Calculated properties

| Compound | Space group | System | Functional | Result |
|---|---|---|---|---|
| GaZr5HfSb2 | Amm2 | - | vdW-DF3-opt1 | density of states within about 0.2 eV of the Fermi energy 0.360 states/eV per atom |
| ThSi2-type YSi2 | I41/amd | +1% biaxial strain in the (110) plane, other dimensions held | DFT-r2SCAN | density of states within about 0.2 eV of the Fermi energy 0.404 states/eV per atom; elastic strain energy 2.459 meV per atom; mean in-plane normal stress in the tension-positive convention 2.020 GPa |
| C4H4GaI3N2 | P-1 | - | PET-MAD-S 1.6+D3(BJ) (machine-learned potential) | min. optical phonon freq. at Γ (imag. as negative) 11.54 cm^-1 |
| Cu6SiGe | Pmm2 | -1% uniaxial deformation along [100] | rSCAN | theoretical electronic band gap 0.00 eV |